Calculated properties

Within MS0, SnGe3Si2N8 in R-3m is found to have a volume of 9.9 Å³/atom.